Calculations on 2H-VSe2 (space group P63/mmc, no. 194) with PBEsol+DMFT yield a maximum PM-phase persistent d-shell moment of 0.587 μB and a max. instantaneous d moment of 1.873 μB.

With PBEsol+DMFT, we obtain for LaFe (space group R-3m) a maximum PM-phase persistent d-shell moment of 0.913 μB and a max. instantaneous d moment of 1.978 μB.

Calculations on Ta7NbC8 (space group R-3m, no. 166) with PBEsol+DMFT yield a maximum PM-phase persistent d-shell moment of 0.078 μB and a max. instantaneous d moment of 1.657 μB.

With PBEsol+DMFT, we obtain for SrCuCrS3 (space group P21/m, no. 11) a maximum PM-phase persistent d-shell moment of 3.132 μB and a max. instantaneous d moment of 3.329 μB.

Calculations on Sc incorporated on the In sublattice (ScIn) in Ni3InN (space group Pm-3m, no. 221) (1 in 8) with PBEsol+DMFT yield a maximum PM-phase persistent d-shell moment of 0.052 μB and a max. instantaneous d moment of 1.019 μB.

With PBEsol+DMFT, we obtain for a (001)-oriented surface of Ni3Cu4 (space group C2/m, no. 12) (5.2 Å film) a maximum PM-phase persistent d-shell moment of 0.482 μB, a max. instantaneous d moment of 1.012 μB and a quasiparticle mass enhancement of 2.716.

Calculations on Ti incorporated on the Pt sublattice (TiPt) in fluorite-type PtAl2 (1 in 8) with PBEsol+DMFT yield a maximum PM-phase persistent d-shell moment of 0.443 μB and a max. instantaneous d moment of 1.646 μB.

Calculations on a neutral native Mo interstitial (Mo_i) in K2MoO2S2 (space group C2/c, no. 15) (28-atom cell) with PBEsol+DMFT yield a maximum PM-phase persistent d-shell moment of 2.815 μB and a max. instantaneous d moment of 3.072 μB.

Calculations on a (101)-oriented surface of Fe2PtAl3 (space group P4/mmm, no. 123) (11.0 Å film) with PBEsol+DMFT yield a maximum PM-phase persistent d-shell moment of 2.455 μB and a max. instantaneous d moment of 2.650 μB.

With PBEsol+DMFT, we obtain for neutral He at an interstitial site (He_i) in CaNi2RuO6 (space group R3, no. 146) (40-atom cell) a maximum PM-phase persistent d-shell moment of 2.371 μB and a max. instantaneous d moment of 2.706 μB.

With PBEsol+DMFT, we obtain for Rh incorporated on the Co sublattice (RhCo) in ZrIrCo4 (space group F-43m, no. 216) (1 in 16) a maximum PM-phase persistent d-shell moment of 0.699 μB and a max. instantaneous d moment of 1.572 μB.

Calculations on Na2H2Ni3P2O10 (space group P-1, no. 2) with PBEsol+DMFT yield a maximum PM-phase persistent d-shell moment of 1.876 μB and a max. instantaneous d moment of 1.909 μB.

With PBEsol+DMFT, we obtain for Ni incorporated on the Ta sublattice (NiTa) (site 1 of 2) in 4Hb-TaS2 (space group P63/mmc, no. 194) (25% Ni) a maximum PM-phase persistent d-shell moment of 0.000 μB and a max. instantaneous d moment of 1.101 μB.

With PBEsol+DMFT, we obtain for F substituting for Cl (1-fold site) in Rb2PdHg2Cl8 (space group C2/m) (1 in 16) a maximum PM-phase persistent d-shell moment of 0.028 μB and a max. instantaneous d moment of 0.807 μB.

With PBEsol+DMFT, we obtain for Ni substituting for Hg in HgTe (space group F-43m) (1 in 16) a maximum PM-phase persistent d-shell moment of 0.671 μB and a max. instantaneous d moment of 1.035 μB.

With PBEsol+DMFT, we obtain for Hf4IrCo3 (space group R-3m, no. 166) a maximum PM-phase persistent d-shell moment of 0.731 μB and a max. instantaneous d moment of 1.546 μB.